At the PBE level, AuSbTe2 [R3m] (remark: doubtful) shows a D(E) averaged from about 0.2 eV below to about 0.2 eV above E_F of 0.131 states/eV per atom. According to PBE, A15 V3Pd has a D(E) averaged from about 0.2 eV below to about 0.2 eV above E_F of 1.538 states/eV per atom.